Within PBEsol (partly with r2SCAN force constants) + T-matrix and Boltzmann transport, Sb incorporated on the C sublattice in 3C-carborundum ([defect] = 1×10²⁰ cm⁻³, q = +1, ignoring scattering from mobile carriers) (remark: the same calculation in r2SCAN missed its lab check on dopants that give free carriers; the defect's scattering is probably a little low; may not be converged in the phonon mesh) is found to have a κph at T = 200 K of 215 W/mK, a κph at T = 400 K of 137 W/mK and a κph at T = 600 K of 102 W/mK.